Simulation summary

1. wurtzite gallium(III) nitride, pair made of In incorporated on the Ga sublattice and Zn incorporated on the Ga sublattice, charge 0, spin 1/2, about Cs symmetry, nucleus: Ga with 4 N at 1.91 to 1.95 Å, 3.8 Å from the atom with the most spin, mean of 2 alike: HSE (remark: the isotropic part lacks core polarization) principal value of A(⁶⁹Ga) closest to zero -28.6 MHz, middle principal value of A(⁶⁹Ga) by magnitude -29.1 MHz, gallium-69 hyperfine parameter along the principal axis of strongest coupling -30.5 MHz